Computed values

Pb8S7Se in P2/m, +1.5% biaxial strain in the (001) plane, other dimensions held by LAK -> calculated VBM–CBM gap 1.0 eV